Simulation summary

Nb₂S [P4/nmm], (001) slab by r2SCAN+D4 => work function φ 4.12 eV
SrZn₁₂ [Fm3̄c], (100) slab by r²SCAN => work function φ 3.18 eV
Zr2TaC2 [C2/c], (10-1) surface by r²SCAN => work function φ 3.51 eV
Y₅Pd₃ [P6₃/mcm], (0001) slab by r²SCAN => work function φ 2.88 eV
MgZrCo₄ [F4̄3m], (100) slab by r²SCAN => work function φ 3.98 eV
Ba₂LuGaSnO₃ [P4/nmm], (203) slab by r²SCAN => work function φ 2.10 eV
NiGe [P2₁3], (110) slab, no spin by r²SCAN => work function φ 4.60 eV
Mg2Cu3Be [P4332], (100) surface by r²SCAN => work function φ 3.90 eV
TmP [Fm3̄m], (100) slab by r²SCAN => work function φ 4.16 eV
Heusler Pd₂TiSn, (211) slab by r²SCAN => work function φ 4.31 eV
MgCu₂Si₂ [I4/mmm], (102) slab by r²SCAN => work function φ 4.26 eV
Ti₄Co₇Ge [P3̄m1], (0001) slab by r²SCAN => work function φ 3.98 eV
La₂N₃ [Cmcm], (100) slab by r²SCAN => work function φ 2.07 eV
Co₅Si [P6₃/mmc], (101̄1) slab by r²SCAN => work function φ 4.68 eV
LaNi₂P₂ [I4/mmm], (102) slab, no spin by r²SCAN => work function φ 4.04 eV
Cu2CdGe5S12 [I-4], (100) surface by r²SCAN => work function φ 5.84 eV
TiNb₂N₄ [P6₃/mmc], (0001) slab by r²SCAN => work function φ 6.57 eV
La₃₂BTe₂₃ [I4̄], (100) slab by r2SCAN+rVV10 => work function φ 3.15 eV
CoPt [Cmcm], (010) slab by r²SCAN => work function φ 5.03 eV
Hf₂BN [P6₃/mmc], (101̄8) slab by r²SCAN => work function φ 3.46 eV
MnNi₂Pt₃ [Pmmm], (113) slab by r²SCAN => work function φ 4.97 eV
Ce2MnN3 [Immm], (001) surface by r2SCAN+rVV10 => work function φ 2.15 eV
LiPdBi [P6₃/mmc], (101̄2) slab by r2SCAN+rVV10 => work function φ 4.13 eV
CsGa3Th3Te3 [P-31m], (0001) surface by r²SCAN => work function φ 0.89 eV